Computed values

WO3 [P4/mmm] (under +2% of biaxial strain in the (001) plane) was studied in GGA-PBEsol, where its lattice parameter a equals 3.884 Å and its unit-cell edge length c equals 3.798 Å.
Sr2HfZrO6 [I4/m] was studied in HSE06@PBE, where its calculated Eg equals 5.7 eV.
A N-on-O substitution (next to 1 Ti) in Ba2ZrTiO6 [P4mm] (on 1 of 24 sublattice sites) was studied in SevenNet-l3i5 (machine-learned potential), where its energy of substitution equals 5.0 eV.
Sc3In5BAl3N12 [P31m] was studied in PET-OMat-S (machine-learned potential), where its bulk modulus B0 equals 146 GPa.
Within PBE+D3(BJ), a sheet of Bi2Te2S [R-3m] (2 layers) is found to have an orientationally averaged effective hole mass (harmonic average) of 0.320 m_e.
Within GGA-PBE, IrCoGeSi [P21] is found to have a bulk modulus B0 of 157 GPa.
A neutral Se monovacancy in ordered CuSe0.5Te0.5 [Pmm2] (32 atoms/cell) was studied in DFT-LDA, where its density of states within about 0.4 eV of the Fermi energy equals 0.478 states/eV per atom.
Cd5SSe2Te2 [Cm] was studied in Stillinger-Weber (force field), where its bulk modulus B0 equals 49 GPa.
Within GGA-PBEsol, a PtPd3Ni2Si3(010) slab [Amm2] (film thickness 21.1 Å) is found to have a workfunction of 4.8 eV.
A (100)-cut slab of NiGe (~8 Å thick, outermost Ge replaced by Al) was studied in DFT-LDA (remark: doubtful), where its density of states within about 0.2 eV of the Fermi energy equals 0.578 states/eV per atom.
Within GGA-PBEsol, a free-standing 2D crystal of VS2 [P-3m1] (layer number N = 1) is found to have a workfunction of 5.5 eV.
Within GGA-PBEsol, the (110) surface of TaNbW3 [I4mm] (9.1 Å film) is found to have a density of states within about 0.2 eV of the Fermi energy of 0.774 states/eV per atom.
Within r²SCAN, neutral antisite Ti on the Zr sublattice in ordered Zr0.75Ti0.25N [Pm-3m] (32 atoms/cell) is found to have a mean radial displacement of the defect's first coordination shell (positive outward) of -0.043 Å and a maximum atomic displacement in the host lattice of 0.069 Å.
A free-standing 2D crystal of 4Hc-TaSe2 [P63mc] (4-layer stack) was studied in PBE+D3(BJ), where its energy of cleavage equals 0.6 J m-2.
Within GGA-PBEsol, Sn4S6TeSe [R3m] is found to have a mean atomic volume of 25 A^3/atom.
Within r²SCAN, an Al5GaSb6(010) slab [Cm] (film thickness 13.2 Å) is found to have an electron affinity χ of 4.1 eV.
a Mg2Pt3O8(0001) slab [R-3m] (film thickness 9.7 Å) was studied in HSE06@PBE, where its calculated Eg equals 3.5 eV.
an α-Bi(0001) slab (film thickness 15.5 Å) was studied in r²SCAN+rVV10, where its density of states within about 0.2 eV of the Fermi energy equals 0.098 states/eV per atom.
Within GGA-PBEsol, ordered In0.2Ga0.8P [Cm] is found to have a mean atomic volume of 21 A^3/atom.
Within PBE+D3(BJ), a free-standing 2D crystal of Sn3MgO4 [Amm2] (2-layer stack) (remark: doubtful) is found to have a valence band maximum below the vacuum level of 4.2 eV.
monoclinic InSe [C2/m] was studied in r²SCAN+D3(BJ), where its lattice parameter a equals 11.73 Å, its b-axis lattice constant equals 4.104 Å, its unit-cell edge length c equals 4.761 Å, its density ρ equals 5.990 g/cm3, its average nearest-neighbor distance ⟨dNN⟩ equals 2.678 Å and its conventional-cell β equals 110.3 °. When InSe (phase not stated) is measured, the density is 5.55 g/cm³.
CaGa4O7 [C2/c] was studied in GGA-PBE, where its lattice parameter a equals 13.27 Å, its b-axis lattice constant equals 9.223 Å, its unit-cell edge length c equals 5.681 Å, its density ρ equals 4.250 g/cm3, its average nearest-neighbor distance ⟨dNN⟩ equals 1.890 Å and its conventional-cell β equals 104.5 °.
Within GGA-PBE, a (111)-cut slab of MnPt3 (~9 Å thick, outermost Mn replaced by Ta) is found to have a DOS spin polarization near EF of 29.01 % and a largest atomic spin magnetic moment of 3.799 Bohr magnetons.
Within GGA-PBE, a Sb-on-Mg substitution in MgAl2O4 [I41/amd] (on 1 of 4 sublattice sites) is found to have an energy of substitution of 8.1 eV.